{"formula": "Al1 Cu1 La1", "sg": "P6̄2m", "xc": "r²SCAN", "single-crystal elastic constant C11 [GPa]": 83.8, "single-crystal elastic constant C12 [GPa]": 33.9, "single-crystal elastic constant C13 [GPa]": 71.0, "single-crystal elastic constant C33 [GPa]": 110, "single-crystal elastic constant C44 [GPa]": 47.1}
{"formula": "Ag1 Cu1 Si2 Sr1", "sg": "I4̄m2", "xc": "r²SCAN", "wavelength of the dip in reflectivity [nm]": 540, "reflectance R(λ_dip) [%]": 37}